## β-Si3N4(0001) terminated with 6.0 NH2 and 6.0 NH groups per nm², reaction N-SiH2(NH2)* + NH3 → N-SiH(NH2)2* + H2 (co-reactant's ligand exchange; following N-H* + SiH2(NEt2)2 → N-SiH2(NEt2)* + HNEt2 and then N-SiH2(NEt2)* + NH3 → N-SiH2(NH2)* + HNEt2; the grafted Si is bonded to one NH of the surface), 1.50 nm² cell
transition-state theory on HSE06-D3(BJ)//r2SCAN+rVV10 with a CCSD(T) cluster correction results
remark: r2SCAN+rVV10 missed its lab check on barriers
log10(k_f/s⁻¹) at 300 °C starting from the adsorbed pre-reaction complex: -2.8
log10(k_f/s⁻¹) at 400 °C starting from the adsorbed pre-reaction complex: -0.8